compound	case	theory	newly formed Zn–As bond distance in the final state [angstrom]	newly formed C–Al bond distance in the final state [angstrom]
clean AlAs(110)	reaction Zn(C2H5)2(g) → ZnC2H5* + C2H5* (dissociative adsorption; ZnC2H5 goes to the As atom and C2H5 to the Al atom) at two bonded surface atoms (bare Al and bare As), 1.36 nm² cell	r²SCAN+rVV10	2.33	1.97